We ran PBEsol on Na2AgF3 in Immm and found that its formation energy from the elements is -2.1 eV atom⁻¹.
We ran r2SCAN on ZrRhPdAu in Pmmm, #47 (-1.6% [010] uniaxial strain) and found that its lowest Γ-point phonon frequency excluding acoustic modes (imaginary reported as negative) is 111.5 cm^-1.
We ran r²SCAN+D3(BJ) on Ga2TeS in R3m, #160 and found that its me* is 0.20 mₑ.
When SrYSi in I4/mmm, #139 is calculated with r²SCAN+SOC, the near-Fermi-level density of states (DOS, window half-width ≈ 0.2 eV) is 0.288 states/eV per atom.
We ran PBEsol on Na2ScSbTe4 in P2/m, #10 and found that its lowest Γ-point phonon frequency excluding acoustic modes (imaginary reported as negative) is 41.30 cm^-1.
When K2MgH3F in Immm (+2% biaxial strain in the (001) plane, other dimensions held) is calculated with PBEsol (remark: without LO-TO splitting), the top zone-centre optical mode is 1126 cm^-1.
When LaAgSn in P6_3mc, #186 is calculated with PET-MAD-S 1.6 (machine-learned potential), the average volume per atom is 27 A^3/atom.
When Ge7S5SeTe in R3m is calculated with LDA, the formation energy from the elements is -0.3 eV atom⁻¹.
When Hf7ZrAl4 in Cm, #8 is calculated with PBEsol, the formation energy from the elements is -0.2 eV atom⁻¹.
When silicon-III ((111) plane strained biaxially by +1%, remaining dimensions unchanged) is calculated with LAK, the strain energy per atom is 2.541 meV/atom and the avg. in-plane stress (+ = tension) is 2.212 GPa.
When ThCr2Si2-type SrCo2Si2 in I4/mmm is calculated with LDA, the average volume per atom is 16 A^3/atom.
When Nb4C2SeSTe2 in Cm, #8 (ε_biax = +0.5% in the (100) plane) is calculated with vdW-DF-cx, the near-Fermi-level density of states (DOS, window half-width ≈ 0.2 eV) is 0.179 states/eV per atom.